According to r2SCAN+rVV10, Ga6La4O15 (space group Ima2) has a formation energy of -2.83 eV per atom.